a dielectric-dependent hybrid with spin–orbit coupling run on SrSnO₃/LaSc₀.₇₅Al₀.₂₅O₃ (substrate: AgTaO₃(001)) (remark: this method failed a lab check: barrier for electrons) finished: electron barrier from the first layer into the second = 2.480 eV
a dielectric-dependent hybrid with spin–orbit coupling run on β-Al1.25In0.25Ga0.5O3/β-Ga1.5Al0.5O3 (substrate: β-Ga1.5Al0.5O3(010)) finished: electron barrier from the first layer into the second = -0.252 eV, calculated first layer's gap = 6.022 eV, calculated second layer's gap = 5.583 eV
HSE06 with spin–orbit coupling run on Al₀.₆₂₅In₀.₃₇₅As/InP₀.₆₂₅As₀.₃₇₅ (substrate: InP(001)) finished: electron barrier from the first layer into the second = -0.577 eV, hole barrier from the first layer into the second = -0.078 eV, calculated first layer's gap = 1.611 eV, calculated second layer's gap = 0.956 eV
a dielectric-dependent hybrid with spin–orbit coupling run on KTaO₃/Ba₀.₅Pb₀.₅Hf₀.₇₅Ti₀.₂₅O₃ (substrate: Ba₀.₅Pb₀.₅Hf₀.₇₅Ti₀.₂₅O₃(001)) (remark: this method failed a lab check: barrier for electrons) finished: electron barrier from the first layer into the second = 0.556 eV
HSE06 with spin–orbit coupling run on InAs/Ga₀.₅In₀.₅Sb (substrate: In₀.₁₂₅Al₀.₈₇₅Sb(001)) finished: electron barrier from the first layer into the second = 0.734 eV, hole barrier from the first layer into the second = -0.544 eV, calculated first layer's gap = 0.100 eV, calculated second layer's gap = 0.291 eV
HSE06 with spin–orbit coupling run on ZnSe/Mg₀.₅₆₂₅Zn₀.₄₃₇₅S (substrate: GaAs(001)) finished: electron barrier from the first layer into the second = 0.386 eV, hole barrier from the first layer into the second = 1.075 eV, calculated first layer's gap = 2.318 eV, calculated second layer's gap = 3.779 eV
HSE06 with spin–orbit coupling run on CdS0.5Se0.5/MgSe on MgSe(001) finished: electron barrier from the first layer into the second = 1.263 eV, hole barrier from the first layer into the second = 0.590 eV, calculated first layer's gap = 1.672 eV, calculated second layer's gap = 3.524 eV
HSE06 with spin–orbit coupling run on Al₀.₁₈₇₅Ga₀.₈₁₂₅As₀.₀₆₂₅Sb₀.₉₃₇₅/GaSb (substrate: GaSb(110)) finished: electron barrier from the first layer into the second = -0.025 eV, hole barrier from the first layer into the second = -0.105 eV, calculated first layer's gap = 0.724 eV, calculated second layer's gap = 0.593 eV
a dielectric-dependent hybrid with spin–orbit coupling run on β-Ga₁.₇₅In₀.₂₅O₃/β-Ga₀.₇₅Al₁.₂₅O₃ (substrate: β-Ga₂O₃(010)) finished: electron barrier from the first layer into the second = 1.489 eV, calculated first layer's gap = 4.846 eV, calculated second layer's gap = 6.367 eV
HSE06 with spin–orbit coupling run on Cd₀.₅Zn₀.₅Se/Hg₀.₁₈₇₅Cd₀.₈₁₂₅S₀.₈₇₅Se₀.₁₂₅ (substrate: InP(110)) finished: electron barrier from the first layer into the second = -0.443 eV, hole barrier from the first layer into the second = 0.313 eV, calculated first layer's gap = 1.748 eV, calculated second layer's gap = 1.618 eV
HSE06 with spin–orbit coupling run on GaAs/Al₀.₆₂₅In₀.₃₇₅P (substrate: GaAs(110)) finished: electron barrier from the first layer into the second = 0.092 eV, hole barrier from the first layer into the second = 0.796 eV, calculated first layer's gap = 1.304 eV, calculated second layer's gap = 2.192 eV
a dielectric-dependent hybrid with spin–orbit coupling run on β-Ga₂O₃/β-AlGaO₃ (substrate: β-Ga₂O₃(010)) finished: electron barrier from the first layer into the second = 1.058 eV, calculated first layer's gap = 5.041 eV, calculated second layer's gap = 6.116 eV
HSE06 with spin–orbit coupling run on Hg0.1875Cd0.8125S0.5Se0.5/Al0.1875In0.8125As (substrate: Al0.1875In0.8125As(110)) (remark: this method failed a lab check: barrier for electrons) finished: electron barrier from the first layer into the second = 0.166 eV
a dielectric-dependent hybrid with spin–orbit coupling run on SrGe₀.₂₅Ti₀.₇₅O₃/Y₀.₅La₀.₅ScO₃ (substrate: SrTiO₃(001)) (remark: this method failed a lab check: barrier for electrons) finished: electron barrier from the first layer into the second = 2.629 eV
HSE06 with spin–orbit coupling run on In0.125Al0.875As/Al0.4375Ga0.5625As on GaAs(001) finished: electron barrier from the first layer into the second = 0.232 eV, hole barrier from the first layer into the second = -0.185 eV, calculated first layer's gap = 1.869 eV, calculated second layer's gap = 1.916 eV
HSE06 with spin–orbit coupling run on Cd₀.₅Hg₀.₅S/MgSe₀.₉₃₇₅S₀.₀₆₂₅ (substrate: InP(110)) finished: electron barrier from the first layer into the second = 1.714 eV, hole barrier from the first layer into the second = 0.681 eV, calculated first layer's gap = 1.161 eV, calculated second layer's gap = 3.556 eV
a dielectric-dependent hybrid with spin–orbit coupling run on LaScO3/Sr0.5Ca0.5Zr0.75Ti0.25O3 on Sr0.5Ca0.5Zr0.75Ti0.25O3(001) (remark: this method failed a lab check: barrier for electrons) finished: electron barrier from the first layer into the second = -1.770 eV
HSE06 with spin–orbit coupling run on AlAs0.375Sb0.625/GaAs0.125Sb0.875 on InP(001) finished: electron barrier from the first layer into the second = -0.069 eV, hole barrier from the first layer into the second = -0.685 eV, calculated first layer's gap = 1.414 eV, calculated second layer's gap = 0.659 eV
a dielectric-dependent hybrid with spin–orbit coupling run on BaGe0.75Ti0.25O3/LaScO3 (substrate: BaGe0.75Ti0.25O3(001)) (remark: this method failed a lab check: barrier for electrons) finished: electron barrier from the first layer into the second = 3.161 eV
a dielectric-dependent hybrid with spin–orbit coupling run on Bi₀.₅La₀.₅LuO₃/BaSnO₃ (substrate: LaScO₃(001)) (remark: this method failed a lab check: barrier for electrons) finished: electron barrier from the first layer into the second = -2.271 eV
a dielectric-dependent hybrid with spin–orbit coupling run on LaSc₀.₇₅Al₀.₂₅O₃/PbSnO₃ (substrate: PbSnO₃(001)) (remark: this method failed a lab check: barrier for electrons) finished: electron barrier from the first layer into the second = -2.591 eV
HSE06 with spin–orbit coupling run on GaAs0.5625Sb0.4375/GaAs on GaAs(001) finished: electron barrier from the first layer into the second = -0.151 eV, hole barrier from the first layer into the second = 0.590 eV, calculated first layer's gap = 0.866 eV, calculated second layer's gap = 1.304 eV
HSE06 with spin–orbit coupling run on Zn₀.₈₇₅Cd₀.₁₂₅Se₀.₆₈₇₅Te₀.₃₁₂₅/Hg₀.₆₈₇₅Zn₀.₃₁₂₅S₀.₈₇₅Te₀.₁₂₅ (substrate: InP(110)) finished: electron barrier from the first layer into the second = -1.102 eV, hole barrier from the first layer into the second = 0.129 eV, calculated first layer's gap = 1.670 eV, calculated second layer's gap = 0.698 eV
HSE06 with spin–orbit coupling run on In₀.₅Al₀.₃₇₅Ga₀.₁₂₅P/Ga₀.₅Al₀.₅As (substrate: GaAs(001)) finished: electron barrier from the first layer into the second = 0.157 eV, hole barrier from the first layer into the second = -0.401 eV, calculated first layer's gap = 2.200 eV, calculated second layer's gap = 1.956 eV